Computed values

[PET-MAD-S 1.6 (machine-learned potential)] Ti4SiN3 (P63/mmc): enthalpy of formation = -1.7 eV/atom